First-principles data

Q: What does r2SCAN+rVV10 give for Fr2LiGdI6 (space group Fm-3m)?
A: The electron effective mass for density of states calculations is 26 m_e, the N_c at 300 K is 3.4e+21 per cm³, the E(next same-spin CB) − E(lowest CB) is 0.04 eV, the E_CBM(opposite spin) − E_CBM is 0.70 eV, the hole mass is 1.2 m_e and the hole density-of-states effective mass is 4.6 m_e.

Q: What does r²SCAN give for orthorhombic Ca3Zn2In3 (space group Cmcm)?
A: The interband ε_2 at 0.5 eV is 50, the interband ε_2 at 0.75 eV is 31, the interband ε_2 at 1 eV is 24, the interband ε_2 at 1.25 eV is 27, the interband ε_2 at 1.5 eV is 32 and the interband ε_2 at 2 eV is 17.

Task: estimate the r2SCAN+rVV10 result for Cs2Pd2UTe4 (space group C2/m).
Answer: D(E_F) 0.35 per eV per atom

Task: estimate the r²SCAN result for monoclinic SrMg11Au (space group C2/m).
Answer: Fermi-level DOS projected onto Sr 4d orbitals (per eV per Sr atom) 1.37 and Fermi-level DOS projected onto Au 5d orbitals (per eV per Au atom) 0.054

Task: estimate the r²SCAN result for monoclinic ordered Mg0.125Zn0.875O (space group Cm).
Answer: electron mass 9° off the a-axis 0.23 m_e, conduction-band effective mass along b 0.24 m_e and electron m* at 9° relative to the a–b plane normal 0.24 m_e

Q: What does r²SCAN give for monoclinic Rb2YAcSe4 (space group P2/m)?
A: The r2SCAN band gap without spin-orbit coupling is 2.51 eV.

Task: estimate the r²SCAN result for tetragonal Ni2Rh4GaAl (space group P4/mmm).
Answer: reflectance at 450 nm 61 %, reflectance at 550 nm 64 %, reflectance at 633 nm 62 % and reflectance at 650 nm 61 %

Q: What does r2SCAN+rVV10 give for HfTi2Se6 (space group P-31m)?
A: The L* is 68, the CIELAB a* is 10, the b* coordinate in CIELAB colour space is 15 and the colour coordinate C* (CIELAB) is 18.